PBE gives the magnesium cadmium zinc oxide Mg₂CdZn₃O₆ (space group Cm, no. 8) ((001) plane strained biaxially by -0.5%) (remark: doubtful: the differences between the cells may be largely numerical noise or rounding) a mh* (harmonic average over directions) of 0.684 m_e.
PBEsol gives the Co-Au-Sn compound CoAuSn₈ (space group C222, no. 21) (remark: without LO-TO splitting) a highest Γ-point phonon frequency of 197 cm^-1.
PBEsol gives the hafnium tantalum titanium nitride Hf₃TaTi₂N₆ (space group C2/m, no. 12) ((001) plane strained biaxially by -1.5%) a cell volume per atom of 10.4 Å3/atom.
SevenNet-l3i5 (machine-learned potential) gives the magnesium zinc oxide Mg₅Zn₂O₇ (space group I4/mmm, no. 139) a cell volume per atom of 9.8 Å3/atom.
PBE gives carborundum (space group P3m1, no. 156) a formation energy per atom of 0.19 eV/atom. Experimentally, SiC (phase not stated) has a formation enthalpy of -65.3 kJ/mol, or -0.338 eV/atom (298 K, marked uncertain).
WC predicts that alpha-quartz GeO2 (space group P3221) (+1.5% uniaxial strain along [1-100]) has an effective mass of electrons of 0.41 m_e.
revTPSS gives Ge7C (space group P3m1) (-1.6% biaxial strain in the (0001) plane) (remark: doubtful: the k-mesh, or the interpolation on it, may be too coarse) a DOS within ~0.2 eV of EF of 0.103 states/eV per atom.
PBE gives the ruthenium palladium nickel silicide RuPdNiSi₆ (space group P3m1, no. 156) a DOS within ~0.2 eV of EF of 0.268 states/eV per atom.
r²SCAN gives Pt₄Se₅Te₃ (space group P3m1, no. 156) (remark: doubtful: it includes the strain energy of another functional's geometry) a formation energy per atom of -0.39 eV/atom.
PBEsol predicts that Be₂Zn₃S₄Se (space group R3m, no. 160) has a mh* (harmonic average over directions) of 0.408 m_e, a GH of 39.44 GPa, an aggregate Young's modulus Y (VRH) of 101.7 GPa, a single-crystal elastic constant C11 of 131.6 GPa and a single-crystal elastic constant C12 of 55.35 GPa.
WC predicts that the niobium titanium vanadium oxide NbTiV₂O₈ (space group Pm, no. 6) has a formation energy per atom of -2.77 eV/atom.
MACE-MPA-0+D3(BJ) (machine-learned potential) gives InGa3TeSe3 (space group P3m1) (at 1.5 GPa) a wavenumber of the lowest-lying optical phonon at the Brillouin zone centre (negative if imaginary) of 21.35 cm^-1.
PBE+D3(BJ) gives InTe (space group P63/mmc) (-2.4% biaxial strain in the (0001) plane) (remark: without LO-TO splitting) a highest Γ-point phonon frequency of 210 cm^-1.
PBE gives the yttrium scandium aluminum nitride YScAlN₃ (space group P3m1, no. 156) a static εr of 44.7.
MACE-MPA-0 (machine-learned potential) gives CaCdAsI (space group Pmm2, no. 25) a formation energy per atom of -0.78 eV/atom.
GW (G₀W₀@PBE) predicts that AlP (space group P63mc) (on the lattice of AlAs) has a calculated band-gap energy of 2.81 eV. Experiment gives unstrained AlP (zincblende, F-43m) a band gap of 2.45 eV (298 K, indirect).